When Ga2Al5As5Sb2 in No. 160 is calculated with r2SCAN meta-GGA (remark: doubtful), the κ_ph ∥ c at room temperature is 16.09 W/mK.